First-principles data

Compound & Space group & Case & Functional & Remark & Result \\
\hline
β-Si3N4(10-10) with 4.5 NH2 and 4.5 NH per nm² & - & band of the N-H stretch of NH bonded to two Si (2 modes per cell) at the reacting site before the step N-H* + Hf(NMe2)4 → N-Hf(NMe2)3* + HNMe2, 1.3 nm² cell & DFT (PBEsol) & - & average bond length for the stretching mode 1.027 Å \\
amorphous In-Zn oxide (In:Zn = 1:3) & - & In atom (neighbours O at 2.07, 2.08, 2.17, 2.23 and 2.24 Å; nearest metal Zn at 3.08 Å; 3.94 Å from the defect) at an O vacancy (charge +2; the missing O was bonded to 3 In and 1 Zn; nearest metals In at 2.0 Å, Zn at 2.3 Å, In at 2.4 Å, In at 2.7 Å and In at 3.5 Å) & HSE06 on r²SCAN geometries & such values missed their lab check, which had only other elements; a learned potential made the glass; includes a lasting rearrangement of the glass; the sign means little, as η is near 1 & C_Q(¹¹⁵In) 319 MHz; asymmetry parameter η of the electric field gradient tensor 0.94 \\
SiH4 adsorbed on Si-terminated CoSi2(111) precovered with 5.4 Co per nm² & - & 1.12 nm² cell & RPBE//rev-vdW-DF2 & the same calculation in rev-vdW-DF2 missed its lab check on clean surfaces; an adsorbed state may be short-lived; it may split as it lands & adsorption energy, with more negative values meaning stronger binding -1.14 eV \\
B2 Zr1 & #191 & Ga$_{\mathrm{i}}$ diffusion & PBEsol on r²SCAN geometries & not checked against measurements; may not be converged with the cell's size; a lower path may be missing & solution energy at the highest saddle point, relative to bulk Ga 12.31 eV \\